Crystal  Functional  new Cl–H bond length in the second product [angstrom]  Mayer bond order of the new Cl-H bond in the second product  Hirshfeld atomic charge of Cl in the second reaction product [e]
Cl + W(CH<sub>3</sub>)<sub>6</sub> → HCl + W(CH<sub>2</sub>)(CH<sub>3</sub>)<sub>5</sub> (abstraction, gas phase)  ωB97X-D3(BJ)  1.28  0.99  -0.13